Simulation summary

LaAu2Cd9 in #141
functional: r²SCAN
magnetic moment per atom: 0.00 μ_B/atom

SrPbTe2 in #141, gap: HSE06, wavelength: 589, thickness: 500
functional: r2SCAN+rVV10 with independent particles and HSE06's gap, where absorption reaches 1 per μm
remark: by direct transitions alone, 0.03 eV above the indirect gap
threshold energy hν for an absorption coefficient of 1 per micron: 2.02 eV

Na2TeO2F4 in #136
functional: r2SCAN+rVV10
mass density: 3.80 g/cm^3
energy relative to competing phases: 23 meV per atom
energy of cohesion: 3.75 eV atom⁻¹

RaPdSi in #198
functional: GGA-PBEsol
formation energy from the elements: -0.67 eV atom⁻¹